Computed values

crystal  space group  case  functional  remark  result  measured
Sc$_2$SeS  R3m  -  MS-PBEl  -  DOS within ~0.2 eV of E$_F$ 0.191 states/eV per atom; average band velocity magnitude at E$_F$ 2.797 10⁵ m/s  -
ZrZnCu  P-6m2  at the lattice parameters of ZrAuCu  AM05+SOC  -  calculated VBM–CBM gap 0.00 eV  -
LaIn$_2$BiTe$_3$S  Pm  -  PBEsol  -  bulk modulus B 26 GPa  -
SiC  C2/m  -  TPSS  -  calculated VBM–CBM gap 0.33 eV  SiC (3C): band gap = 2.3 eV (indirect; same value listed for 0 K and room temperature)
Mg5Hg3S8  P3m1  -  EV93  -  harmonic mean of the directional hole effective masses 0.514 mₑ  -
SnPt3S4Se2Te2  Cm  -  rVV10  -  DOS within ~0.4 eV of E$_F$ 0.233 states/eV per atom; shear modulus (VRH average) 25.78 GPa; VRH Young's modulus 65.29 GPa; maximum zone-centre vibrational frequency of the computational cell 284.3 1/cm; mixing energy relative to Pt$_2$S$_2$SeTe and Sn$_2$S$_2$SeTe in the Pm structure -14.45 meV/atom; VRH Poisson's ratio 0.266  -
YCuSnSe3  Ama2  -  PBEsol  -  cell volume per atom 22.8 Å3/atom  -
Cd$_2$Mg$_2$SSe$_3$  P3m1  -  PBEsol  -  elastic modulus C$_{13}$ 37.76 GPa; elastic modulus C$_{33}$ 78.17 GPa; elastic modulus C$_{44}$ 13.56 GPa; VRH Poisson's ratio 0.366; isotropic aggregate V$_P$ 4.095 km s⁻¹; polycrystalline transverse sound velocity 1.884 km s⁻¹  -
Ti$_2$CoNi$_3$Al$_6$  I4mm  -  MACE-MPA-0 (machine-learned potential)  -  shear modulus (VRH average) 81.77 GPa; VRH Young's modulus 208.0 GPa; maximum zone-centre vibrational frequency of the computational cell 342.8 1/cm; mixing energy relative to TiNi$_2$Al$_3$ and TiCo$_2$Al$_3$ in the P4/mmm structure 2.660 meV/atom; VRH Poisson's ratio 0.272; isotropic aggregate V$_P$ 7.130 km s⁻¹  -
KO$_2$Cl  C2/c  -  HSE06+BSE  -  binding energy E$_b$ of the lowest-energy direct exciton 3.715 eV; optical gap (lowest bright exciton) 3.400 eV  -
MgSnO3  Cmcm  -  rigid-ion Morse (force field)  without LO-TO splitting  highest-frequency Γ mode without LO–TO splitting 747 1/cm  -
NiAgAl  Cmcm  -  AM05  -  enthalpy of formation -0.29 eV atom⁻¹  -
SrZn$_2$Si$_2$N  Fmmm  -  PET-OMat-S (machine-learned potential)  -  maximum zone-centre vibrational frequency of the computational cell 1013 1/cm  -
LaAu2Pb2  I4/mmm  -  r2SCAN  -  DOS within ~0.2 eV of E$_F$ 0.345 states/eV per atom  -
Ba$_2$CdCu  R3m  -  PBEsol  -  lowest optical phonon frequency at Γ (imaginary shown as negative) 48.11 1/cm  -
SrCo$_2$Sn$_2$  I4/mmm  -  r2SCAN  -  cell volume per atom 20.9 Å3/atom  -
Zr$_2$VRh  P4/mmm  at the lattice parameters of Ta$_2$VRh  PBEsol  -  lowest optical phonon frequency at Γ (imaginary shown as negative) 138.8 1/cm  -
AlBAs2  R3m  -2% uniaxial strain along [1-100]  r2SCAN  -  calculated lowest direct band-gap energy E$_{dir}$ 0.813 eV  -
scandium orthotantalate  C2/c  -  PBEsol  -  calculated VBM–CBM gap 3.73 eV  -
orthorhombic CoFeMn2Y2Ge4  C222  -  PET-OMat-S (machine-learned potential)  -  cell volume per atom 16.6 Å3/atom  -
MgPbSnS$_3$  P3m1  -  PBEsol on HSE06 bands with spin–orbit coupling  -  isotropically averaged electron mobility μ$_e$ at 300 K 78.98 cm²/(V s); μ$_n$ (⊥ c, T = 300 K) 61.17 cm²/(V s); c-axis electron mobility at 300 K 114.6 cm²/(V s); orientation-averaged mobility of holes at 300 K 214.3 cm²/(V s); in-plane (ab) hole mobility at 300 K 184.9 cm²/(V s); mobility of holes in the c direction at 300 K 273.0 cm²/(V s)  -
LaYInAl  F-43m  -  rev-vdW-DF2  -  bulk modulus B 56 GPa  -
Rb$_2$CdI$_3$Cl  Immm  -  r2SCAN+D3(BJ)  -  harmonic mean of the directional hole effective masses 1.371 mₑ  -
antiperovskite Sc$_3$TlC  -  -  rev-vdW-DF2  -  calculated VBM–CBM gap 0.00 eV  -
ScRuNiIn  F-43m  -  r2SCAN  -  bulk resistivity at room temperature 14.5 μΩ cm  -
Hf$_3$Ru$_2$Au  P4/mmm  at the lattice parameters of Hf$_3$Ru$_2$Cu  MACE-MPA-0 (machine-learned potential)  -  lowest optical phonon frequency at Γ (imaginary shown as negative) 52.86 1/cm  -
W2NbC2Si  Cm  -  HSE06  doubtful: it includes the strain energy of another functional's geometry  enthalpy of formation 0.15 eV atom⁻¹  -
Ga$_2$AsSb  P3m1  -1.2% uniaxial deformation along [11-20]  MS1  -  cell volume per atom 25.8 Å3/atom  -
BaMgO$_2$  P4/nmm  -  PBEsol  -  static ε$_r$ 22.0  -
TaNbWMo  F-43m  -  r2SCAN  -  elastic modulus C$_{44}$ 54.34 GPa; VRH Poisson's ratio 0.364; isotropic aggregate V$_P$ 4.969 km s⁻¹; polycrystalline transverse sound velocity 2.297 km s⁻¹; Θ$_D$ (elastic) 300.9 K  -
VCu$_5$  Cmmm  -  PBEsol  not the ground state  enthalpy of formation 0.15 eV atom⁻¹  -
ZrTiN2  Pmmn  -  PBEsol  -  enthalpy of formation -1.91 eV atom⁻¹  -